First-principles data

GGA-PBEsol predicts that Mg2HfO4 (space group Fd-3m, cubic) (at 8 GPa) has a volume of 11 Å³ per atom.

PET-OMat-S (machine-learned potential) gives SnPb3STeSe2 (space group Pmm2, orthorhombic) (+1% [100] uniaxial strain) a volume of 31 Å³ per atom.

MACE-MPA-0 (machine-learned potential) predicts that In2B5Sb7 (space group R3m, rhombohedral) has a volume of 22 Å³ per atom.

PET-OMat-S (machine-learned potential) gives TaTi3CN3 (space group P4mm) a volume of 10 Å³ per atom.

r²SCAN gives BaMgAg2 (space group R-3m, rhombohedral) a volume of 29 Å³ per atom.

MACE-MPA-0 (machine-learned potential) predicts that Zr2PdNiCu2In2 (space group P-4m2) has a volume of 17 Å³ per atom.

PET-OMat-S (machine-learned potential) gives CuBi2CrO6 (space group C2/m, monoclinic) (remark: doubtful: it relaxed to a cell whose proportions differ from the given one's by over 8%) a volume of 13 Å³ per atom.

r²SCAN predicts that Nb6CN2 (space group P-31m, trigonal) has a volume of 14 Å³ per atom.